Computed values

r2SCAN gives a (101)-oriented Ba$_3$GeO$_5$ surface (P4/ncc, #130) (remark: on (101), next to Ba and O) a r2SCAN E$_{act}$ for surface dissociation of H$_2$ (gas-phase initial state) of 0.09 eV, an E$_a$(H$_2$* dissociation, r2SCAN) of 0.23 eV, a DFT-r2SCAN transition-state energy for bond cleavage in H$_2$ of 0.09 eV and an E$_{ads}$(dissociated H$_2$, adjacent fragments, r2SCAN) of -1.04 eV.